Calculated properties

At the PW91 level, the (0001) surface of FeCo2 (space group P-3m1) (12.3 Å film) shows a density of states N(E) averaged over approximately EF ± 0.2 eV of 1.276 states/eV per atom, a spin polarization around the Fermi energy of -71.84 % and a maximum local spin moment of 2.512 μB.

According to PET-OMat-S (machine-learned potential), a (010)-oriented monoclinic SnGe₄Se₂Te₃ surface (space group Cm) (slab thickness = 6.2 Å) has a surface energy of 0.32 J/m^2.

According to mBJ, monoclinic zirconium vanadium sulfide ZrVS₄ (space group Pc) has a calculated band gap of 0.35 eV.

According to GGA-PBE, a (010)-oriented orthorhombic intermetallic TiTaAl₄ surface (space group Amm2) (slab thickness = 7.8 Å) has a calculated band gap of 0.00 eV.

At the GGA-PBEsol level, the (001) surface of CuZnS4 (space group P21/c) (5.9 Å film) shows a WF of 5.34 eV.

According to rigid-ion Morse (force field), cubic barium calcium titanium oxide BaCa₃Ti₄O₁₂ (space group Im-3m) (remark: doubtful: the cell and its end members may not have kept one structure) has a BaTiO₃–CaTiO₃ mixing energy (Pm-3m endmembers as reference) of 9.467 meV atom⁻¹.

At the PET-OMAD-S (machine-learned potential) level, substitutional Pt on the Ag site (Pt_{Ag}) in rhombohedral yttrium cobalt silver antimonide Y₂CoAgSb₂ (space group R3m) (site fraction 1/4) shows a substitutional energy of -1.62 eV.

At the r2SCAN+D3(BJ)-ATM level, substitutional P on the Se site (P_{Se}) (site 2 of 5) in trigonal Mg₃Cd₃SSe₅ (space group P3m1) (site fraction 1/20) (remark: doubtful: the moment doesn't fit the electron count, so bands are partly filled on this k-mesh) shows a total magnetic moment per cell of 0.778 μB and a maximum local spin moment of 0.219 μB.

According to GGA-PBE, tetragonal CuZrSiAs (space group P4/nmm) (remark: doubtful: it includes the strain energy of another functional's geometry) has an E_form of -0.61 eV atom⁻¹.

According to r2SCAN+D3(BJ), a freestanding sheet of monoclinic Sb₄SSe₃Te₂ (space group Cm) (1-layer slab) has an E_form of -0.17 eV atom⁻¹.

According to GGA-PBE, ScTaO4 (space group I-4m2) has a calculated widest gap in the density of states around EF of 2.755 eV and a calculated occupied-unoccupied gap of 2.755 eV.

According to WC, substitutional Sb on the S site (Sb_{S}) in cubic ZrOS (site fraction 1/8) (remark: doubtful: it includes the strain energy of another functional's geometry) has a substitutional energy of 4.25 eV.

At the r2SCAN meta-GGA level, trigonal titanium tantalum aluminum carbide Ti₃Ta₃Al₂C₄ (space group P3m1) shows a cell length a of 3.101 Å and a c lattice constant of 18.71 Å.

According to PBEsol+D3(BJ), a (111)-oriented antifluorite Mg₂Ge surface (slab thickness = 3.7 Å) has an electron affinity (EA) of 2.42 eV.

At the GGA-PBEsol level, monoclinic indium gallium aluminum arsenide In₂GaAl₃As₆ (space group Cm) shows an E_form of -0.32 eV atom⁻¹.

According to GGA-PBEsol, substitutional Al on the Si site (Al_{Si}) (site 1 of 3) in 6H-SiC (site fraction 1/24) has a cell length a of 3.088 Å, a c lattice constant of 15.20 Å, an average of the 4 shortest interatomic distances from the doping site of 1.979 Å and a relative change in mean atomic volume of 0.668 %.